Calculated properties

PBEsol predicts that Co at the coincidence interface of Ir(111) with Ti(0001) (one solute atom per 1.02 nm², matched at 16:13 surface cells, rotated by 13.9°, Ti strained by 2.7% and 2.7%) (remark: the same calculation in r2SCAN missed its lab check; an idealized interface, with no sites tried inside the Ti; the interface's composition is only metastable; a lower structure may exist; the conductor would break within itself first) has a Rice-Wang ΔW_sep per solute, solute retained on the cleaved Ti surface (< 0 embrittling) of -0.40 eV.
HSE06 on r²SCAN geometries predicts that an O atom (bonded to 3 Ga; 2.89 Å from the defect) at an O vacancy holding one H (charge +1; as H on metal; the missing O was bonded to 1 In and 2 Ga; nearest metals Ga at 2.1 Å, In at 2.5 Å, Ga at 2.6 Å, Ga at 3.2 Å and Ga at 3.4 Å) in amorphous oxide with a metal composition of In:Ga:Zn = 1:4:1 (remark: such values missed their lab check; a learned potential made the glass) has a ¹⁷O quadrupole coupling C_Q (eQV_zz/h) of 5.09 MHz.
r²SCAN+rVV10 predicts that the removal of one surface atom as SiF4(g) on reconstruction of the clean β-phase Si3N4 (0001) face, after HF adsorption (6.0 molecules nm⁻²) (1.50 nm² cell) (remark: not checked against measurements; a rebuilt layer, which a real surface needn't reach; an upper bound) has a removal energy at the easiest site found, with any ligands taken from the surface of 8.90 eV.
r2SCAN gives an In atom (bonded to 5 O; 2.83 Å from the defect) at an O vacancy with one H 3.4 Å away (charge -1; as H on metal; the missing O was bonded to 2 Ga and 2 Zn; the metals nearest to the vacant site are Zn at 1.3 Å, Zn at 1.6 Å, Ga at 2.3 Å, In at 2.8 Å and Ga at 3.2 Å) in a-InGaZnO4 (cooling rate 3 K/ps) (remark: such values missed their lab check, which had only other elements; a learned potential made the glass; it may ionize in a larger cell; metals trap two of the electrons, and in HSE06 such forms are almost never as stable as charge +1; the sign means little, as η is near 1) a quadrupole coupling constant C_Q of ¹¹⁵In of -143 MHz and an asymmetry η_Q of the quadrupole coupling tensor of 0.99.
r2SCAN gives C substituting for O, with F added, near the a-HfO2/a-InGaZnO4 interface (6.1 Å into the amorphous InGaZnO4 from interface 1) (remark: one site in one model; includes a wider rearrangement of the stack; an unsure charge correction; not checked against measurements) an E_bind of F (isolated-atom reference, positive = stable against loss of the atom), same charge +4 with and without the atom of 2.00 eV, an energy released on binding a free F atom, with the Fermi level at the valence-band maximum of amorphous InGaZnO4 of 3.39 eV, a binding energy with respect to atomic F (positive = exothermic binding) at E_F = E_V + E_g/2 of amorphous InGaZnO4 of 4.14 eV and a F binding energy with E_F at the conduction band edge of a-InGaZnO4 (free-atom reference, positive = bound) of 4.90 eV.
DD-RSH-CAM gives Gd_{Mg} in MgZnSe2 [P-4m2] (an ordered alloy) (remark: a charge may not be stable; a further charge may be stable; this method missed its lab check) a lowest stable net charge of -1 e.
r²SCAN-D4/SMD//B3LYP-D4 gives the aqueous cleavage of the Hf-O bond of Hf(OH)3-OAl(OH)2(H2O) (a cluster model of doped or mixed HfO2) by F⁻ (3 further explicit waters, etchant at 1 mol/L, a path on which the metal first binds the new group) (remark: this method missed its lab check; the metal has fewer neighbors than in many solids, so may react far more easily than its film; the metal may hold too few waters; ωB97M-V's barriers on metals are below measured ones; forms with a further bridge, which can be much lower, were left out) a ΔG‡ at 25 °C (maximum rise in G from the reactants or any prior minimum) of 45.1 kJ/mol and a decadic logarithm of the Eyring–Polanyi rate per bond in s⁻¹ at 25 °C with etchant at 1 mol dm⁻³ of 4.9.
HISS gives C_{i} in Si (net spin 1 μB at charge +1 and 0 μB at charge 0) (remark: such values missed their lab check) a vertical emission energy for radiative electron capture at charge state +1 of 0.77 eV, a vertical absorption energy for exciting an electron from the defect at charge 0 to the conduction band of 1.04 eV, a vertical emission energy for radiative capture of a hole by the defect in charge state 0 of 0.38 eV and a vertical optical ionization energy, hole to the valence band, initial charge state +1 of 0.66 eV.
HSE06 on r²SCAN geometries predicts that substitutional Si on the B site at a perfect screw dislocation in BN [F-43m] (Burgers vector 1/2⟨110⟩, line along ⟨110⟩, lowest core structure found, one defect per 10.2 Å of line) (remark: not checked against measurements) has a lowest-formation-energy charge state in the dislocation core, E_F at midgap of 1 e, a ground-state charge of the defect in bulk material away from the dislocation, E_F at the middle of the band gap of 1 e and a (+1/-1) transition level above the bulk valence band maximum for the defect at the dislocation core of 3.60 eV.
ωB97M(2) with measured sublimation enthalpies gives the reaction Ir(C2H4)2(acac)(g) + 2 N2H4(g) → Ir(s) + 3/2 C2H4(g) + 4 HCN(g) + 2 CO(g) + 13/2 H2(g) (acac: acetylacetonate) (remark: the same calculation in ωB97M-V missed its lab check) a 298 K reaction enthalpy of 5.34 eV.
PBEsol ΔSCF on r²SCAN+rVV10 geometries gives a C atom (bonded to 2 H, C and S) of intact adsorbed EtSH on bare wurtzite ZnO(10-10) (coverage 0.75 per nm²) (remark: not checked against measurements; at best metastable, as a reacted form is lower) a C 1s core-level shift vs. C bonded to 2 H, C and S in gas-phase EtSH of -0.40 eV.
PW6B95-D3(BJ)//ωB97X-D3(BJ) predicts that the product complex of the gas-phase protolysis NiCp2 + HBr → NiCpBr + CpH (triplet) (remark: not checked against measurements) has a H(298 K) − ΣH(free reactants, 298 K) of -33.9 kJ/mol.